Ca2Au2STeF2 (space group P4mm)
functional: r2SCAN+rVV10
remark: without LO-TO splitting
highest optical phonon frequency at Γ: 327 cm^-1

Ga₄B₂P₅Sb (space group #156)
functional: PET-OMat-S (machine-learned potential)
remark: without LO-TO splitting
highest optical phonon frequency at Γ: 742 cm^-1